{"compound": "Mg impurity in the Σ19 (116)[1-10] symmetric tilt boundary of bcc molybdenum", "system": "areal solute density 1.63 atoms/nm²", "method": "RPBE", "remark": "the same calculation in r2SCAN missed its lab check", "min. E_seg, E(most stable segregation site) − E(most stable site in bulk Mo) [eV]": -0.94}